Simulation summary

[rev-vdW-DF2] NiCp adsorbed on Al-terminated NiAl(100): minimum adsorbate–surface Ni–Al distance = 2.45 Å, shortest bond from adsorbate Ni to surface Ni = 2.75 Å, adsorbate Ni–C bond length = 2.12 Å, C–C bond length in the adsorbate = 1.43 Å